formula & symmetry & functional & result \\
\hline
In3PtBa & I4mm & r2SCAN meta-GGA & N(EF) with SOC 0.49 per eV per atom \\
CsCu5S3 & Pmma & r2SCAN meta-GGA & elastic stiffness constant C44 10.6 GPa; elastic stiffness constant C55 9.5 GPa; elastic stiffness constant C66 21.9 GPa \\
ordered LaCuGe0.5Si0.5 & P-6m2 & r2SCAN meta-GGA & interband ε2 at 3 eV 12; interband ε2 at 5 eV 9.6 \\
MoFrCl6 & C2/c & r2SCAN+U+rVV10 & site-projected magnetic moment of Mo 0.77 μB \\
AgPdGaO4 & Imma & r2SCAN meta-GGA & Ga–O nearest-neighbor distance 1.99 Å; Pd–O nearest-neighbor distance 2.04 Å; Ag–O nearest-neighbor distance 2.18 Å \\
Y4ScRu5 & P4/mmm & r2SCAN meta-GGA & elastic shear modulus 49.5 GPa; elastic modulus (E) 131 GPa; Poisson's ratio (μ) 0.32; ρ_calc 7.98 g/cm3; K 123 GPa; AU 0.60 \\
ordered BaHf0.5Ti0.5Se3 & R-3m & r2SCAN+rVV10 & calculated band-gap energy (incl. SOC) 0.00 eV \\
LiEuGaF6 & P-31c & HSE06 hybrid DFT & calculated minimum vertical gap between the valence and conduction bands 2.60 eV \\